{"compound": "orthorhombic Mn2AlC2", "space_group": "Cmmm", "method": "MACE-MPA-0 (machine-learned potential)", "remark": "doubtful: it relaxed to a cell whose proportions differ from the given one's by over 8%", "heat of formation [eV atom⁻¹]": 0.24}
{"compound": "Ag2PbAsI", "space_group": "P3m1", "system": "+1.5% biaxial strain in the (0001) plane, other dimensions held", "method": "MACE-MPA-0 (machine-learned potential)", "lowest optical-branch frequency at the BZ center (negative for an imaginary mode) [cm-1]": 16.26}